Computed values

Crystal; Space group; System; Theory; Remark; Work function [eV]
Sr3BiS4; I4/mmm; (100)-oriented surface, 15.0 Å slab; GGA-PBEsol; doubtful; 2.2
ZrAu2Ga; Fm-3m; (110)-oriented surface, 4.6 Å slab; GGA-PBEsol; -; 4.4
PdCu; R-3m; (10-10) surface, 9.3 Å film; HISS; -; 4.8
ScCuIn; P-62m; (10-10) surface, 19.0 Å film; r²SCAN; -; 3.8
Nb2W5; R-3m; (0001)-oriented surface, 6.4 Å slab; GGA-PBEsol; -; 4.3
PtHg; -; (110) film, about 8 Å thick, with Cd for the outermost Hg; WC; -; 4.6
LaMn2SiN; Cmcm; (100)-oriented surface, 5.7 Å slab; N12; not the ground state; 3.4
YAu2Al2; I4/mmm; (100)-oriented surface, 4.1 Å slab; GGA-PBEsol; -; 4.5
Ti2IrGe2; P4/mnc; (100)-oriented surface, 9.6 Å slab; SOGGA; -; 4.0
WMo2Si6; Fmmm; (001) surface, 6.8 Å film; HSE12+SOC; -; 4.2
VB; I41/amd; (110) surface, 6.3 Å film; r²SCAN; -; 4.6
ScSbSe; P4/nmm; (110) surface, 8.0 Å film; r²SCAN; -; 3.9
FeCoPt4Ni2; I4/mmm; (100) surface, 5.7 Å film; GGA-PBEsol; -; 5.3
Ti3Mo2Zn; -; (101)-oriented film, thickness ≈ 9 Å, indexed as {310} in the underlying cubic cell, V substituted for the outermost Ti; HSE06; -; 3.6
MnSnSb2O8; Cmmm; (010)-oriented surface, 3.4 Å slab; LDA; not the ground state; 6.2
AuSn5P4; I4/mmm; (001)-oriented surface, 13.8 Å slab; r2SCAN+SOC; -; 4.1